Computed values

According to HISS, N substituting for O (N_O) in monoclinic hafnia (on O bonded to 3 Hf at 2.08 Å on average, magnetization 1 μB per cell at charge +4 and 0 μB per cell at charge +3, not the lowest-energy form at charge +4) (remark: it has rearranged away from the named sites; one charge is never the lowest (negative U); this method missed its lab check) has a (4+/3+) thermodynamic transition level above the valence band edge of 1.69 eV and a (4+/3+) thermodynamic transition level below the conduction band edge of 4.89 eV.

At the r²SCAN level, a free-standing 0.43 nm thick (111) film of RuAl (Pm-3m) (5 atomic layers, both faces Al-terminated) (remark: magnetic here, unlike the bulk, perhaps spuriously; functionals differ widely on its moments) shows a largest local magnetic moment on any atom of 0.50 Bohr magnetons, an algebraically smallest magnetic moment on any atom (largest moment defined as positive) of -0.01 Bohr magnetons and a Σμ_i over all atoms in the 5-atom cell of 0.99 Bohr magnetons.